Within harmonic transition-state theory on r²SCAN+rVV10//rev-vdW-DF2, the decomposition of surface-bound C2H5 to surface-bound CH3CH and hydrogen adatom on Mo(321) (remark: the same calculation in rev-vdW-DF2 missed its lab check on barriers) is found to have a log10 of the forward rate constant in s⁻¹ at 200 °C of 5.2, a log10 of the forward rate constant in s⁻¹ at 300 °C of 6.5, a log10 of the forward rate constant in s⁻¹ at 400 °C of 7.4 and a log10 of the site-normalized backward rate constant in s⁻¹ at unit coverages, 300 °C of 4.4.

a free-standing (110) film of 4 cation layers cut from tetragonal (P42/nmc) Hf0.5Zr0.5O2 (indexed on a 3.6 × 3.6 × 5.2 Å cell, Hf and Zr in alternate planes, with 2 H2O taken up on each face per 26 Å² cell) was studied in PBEsol on r²SCAN+rVV10 geometries (remark: not checked against measurements), where its excess energy over the bulk monoclinic (P21/c) polymorph and free H2O molecules at 0 K equals -19.3 meV per cation and its parent bulk phase energy with the monoclinic (P21/c) bulk set to zero equals 106.6 meV per cation.